Simulation summary

hexagonal Li3Sb [P63/mmc], (0001) surface, 8.3 Å film by PBE -> electron affinity 2.02 eV [observed: Li3Sb (hexagonal, P63/mmc): electron affinity = 2.9 eV (n-type photocathode)]